Calculations on the 16 O atoms (those within 4 Å of the defect) at an O vacancy holding two H (charge 0; as two H on metals; the missing O was bonded to 1 Ga and 3 Zn; nearest metals Zn at 1.7 Å, Zn at 1.9 Å, Zn at 2.5 Å, Ga at 3.1 Å and In at 3.4 Å) in InGaZnO4 in the amorphous state with r2SCAN (remark: not checked against measurements; a learned potential made the glass) yield an average defect-induced change in the initial-state O 1s binding energy of the same atoms of -0.12 eV.